Computed values

r2SCAN gives the (1 0 0) face of IrCuB in #43 (8.6 Å film) a density of states within about 0.2 eV of the Fermi energy of 0.326 states/eV per atom.
vdW-DF-C09 predicts that Mg3LaY2Ir3 in #38 has a density of states within about 0.2 eV of the Fermi energy of 0.511 states/eV per atom.
r2SCAN predicts that a (110) film of CaZnIn4 (about 13 Å thick (on the ordered crystal's own axes), with Mg for the outermost Ca) has a density of states within about 0.2 eV of the Fermi energy of 0.329 states/eV per atom.
HSE06 predicts that the (0001) face of Y4Ru2Ag in #166 (7.7 Å film) has a density of states within about 0.2 eV of the Fermi energy of 0.454 states/eV per atom.
r2SCAN predicts that the (11-20) face of C40 niobium disilicide in #181 (8.7 Å film) has a density of states within about 0.2 eV of the Fermi energy of 0.322 states/eV per atom.
HISS predicts that Sc3HfC2S2 in #156 has a density of states within about 0.2 eV of the Fermi energy of 0.208 states/eV per atom.
PBEsol predicts that the (10-10) surface of ScPt3Al2 in P63/mmc (11.1 Å film) has a density of states within about 0.2 eV of the Fermi energy of 0.542 states/eV per atom.
PBEsol predicts that the (11-20) face of PtSeTe in #156 (7.9 Å film) has a density of states within about 0.2 eV of the Fermi energy of 0.667 states/eV per atom.
HSE06 predicts that the (110) surface of La2AgCu in P4/mmm (5.2 Å film) has a density of states within about 0.2 eV of the Fermi energy of 1.058 states/eV per atom.
PBEsol gives the (0 1 0) face of Ti2VSi2Ge in #65 (6.4 Å film) a density of states within about 0.2 eV of the Fermi energy of 0.730 states/eV per atom, a spin polarization ratio near the Fermi energy of -3.53 % and a largest on-site spin moment of 0.626 μB.
r2SCAN gives the (0 0 1) face of HfAuIn in #63 (6.8 Å film) a density of states within about 0.2 eV of the Fermi energy of 0.607 states/eV per atom.
PBEsol gives the (1 1 0) face of ZrAu in #123 (10.7 Å film) a density of states within about 0.2 eV of the Fermi energy of 1.218 states/eV per atom.
PBEsol gives the (1 0 1) face of Nb5WMn4 in #123 (6.0 Å film) (remark: doubtful: the cells may be in different spin or electronic states, so their differences needn't come from the stated change) a density of states within about 0.2 eV of the Fermi energy of 1.078 states/eV per atom.
SOGGA gives the (11-20) face of NaCd4As3 in #166 (11.1 Å film) a density of states within about 0.2 eV of the Fermi energy of 0.086 states/eV per atom.
MS-B86bl gives the (110) surface of Mg2AuSn in P4/mmm (9.2 Å film) (remark: doubtful) a density of states within about 0.2 eV of the Fermi energy of 0.387 states/eV per atom.
PBEsol predicts that Mg2Rh3Ge2 in #166 has a density of states within about 0.2 eV of the Fermi energy of 0.468 states/eV per atom, a modulus of rigidity (Hill average) of 56.40 GPa, a VRH-averaged elastic modulus E of 147.4 GPa, an elastic constant C11 of 252.4 GPa, an elastic constant C12 of 130.8 GPa and an elastic constant C13 of 72.23 GPa.